Pd2Sn (Pnma); DFT-r2SCAN; phonon energy at which the cumulative resistivity at 77 K reaches 50% of its total 8.2 meV
CaCu5-type YCu5 (P6/mmm); DFT-r2SCAN; phonon energy at which the cumulative resistivity at 77 K reaches 50% of its total 12 meV
LuAlSi (Cmcm); DFT-r2SCAN; phonon energy at which the cumulative resistivity at 77 K reaches 50% of its total 13 meV
Ni2AuSn4 (R-3m); DFT-r2SCAN; phonon energy at which the cumulative resistivity at 77 K reaches 50% of its total 11 meV
Y4Sb3Te (Pmmm); DFT-r2SCAN; phonon energy at which the cumulative resistivity at 77 K reaches 50% of its total 16 meV
Ca3PtAl3Ge2 (P-62m); DFT-r2SCAN; phonon energy at which the cumulative resistivity at 77 K reaches 50% of its total 18 meV
Mo3NiB3 (Cmcm); DFT-r2SCAN; phonon energy at which the cumulative resistivity at 77 K reaches 50% of its total 24 meV
Sm2Pd2In (P4/mbm); DFT-r2SCAN; phonon energy at which the cumulative resistivity at 77 K reaches 50% of its total 9.3 meV
Ca2PdPt2 (Immm); PBEsol+SOC; phonon energy at which the cumulative resistivity at 77 K reaches 50% of its total 10 meV
LaMg8Zn4 (I4/mmm); DFT-r2SCAN; phonon energy at which the cumulative resistivity at 77 K reaches 50% of its total 10 meV
NiAsSe (P213); DFT-r2SCAN; phonon energy at which the cumulative resistivity at 77 K reaches 50% of its total 16 meV
Ta2Co (I4/mcm); DFT-r2SCAN; phonon energy at which the cumulative resistivity at 77 K reaches 50% of its total 12 meV
NiRu3Al4 (Pmmm); DFT-r2SCAN; phonon energy at which the cumulative resistivity at 77 K reaches 50% of its total 19 meV
Zr5Rh3 (P63/mcm); DFT-r2SCAN; phonon energy at which the cumulative resistivity at 77 K reaches 50% of its total 6.7 meV
HfZr3N (Pm-3m); PBEsol+SOC; phonon energy at which the cumulative resistivity at 77 K reaches 50% of its total 13 meV
ScMo2AlC2 (P63/mmc); DFT-r2SCAN; phonon energy at which the cumulative resistivity at 77 K reaches 50% of its total 18 meV
NbW5 (Cmmm); PBEsol+SOC; phonon energy at which the cumulative resistivity at 77 K reaches 50% of its total 20 meV
MgNiGa2 (Cmcm); DFT-r2SCAN; phonon energy at which the cumulative resistivity at 77 K reaches 50% of its total 14 meV
PaPt3 (P63/mmc); DFT-r2SCAN; phonon energy at which the cumulative resistivity at 77 K reaches 50% of its total 9.0 meV
C15 HfMo2; DFT-r2SCAN; phonon energy at which the cumulative resistivity at 77 K reaches 50% of its total 17 meV
InZr3N2 (P63/mmc); DFT-r2SCAN; phonon energy at which the cumulative resistivity at 77 K reaches 50% of its total 18 meV
CaAuSn (Imm2); DFT-r2SCAN; phonon energy at which the cumulative resistivity at 77 K reaches 50% of its total 7.5 meV
Heusler DyPd2Sn; DFT-r2SCAN; phonon energy at which the cumulative resistivity at 77 K reaches 50% of its total 3.6 meV
Nb2CTeSe (P3m1); DFT-r2SCAN; phonon energy at which the cumulative resistivity at 77 K reaches 50% of its total 17 meV